## MgCd5Y8Ag2 (I4/mmm, no. 139)
PET-MAD-S 1.6 (machine-learned potential) results
formation energy: -0.4 eV/atom

## HfSn2SiO8 (Immm, no. 71), neutral interstitial lithium atom, 24 atoms per supercell, pure elements as reference
PBEsol results
formation energy: 2.6 eV

## Ta11Ru (Immm), (001) surface, 20.6 Å film
HSE06 results
density of states within about 0.2 eV of the Fermi level: 0.810 states/eV per atom

## Mg3Y3AgZn2 (P-62m, no. 189)
r2SCAN results
volume: 23 Å³/atom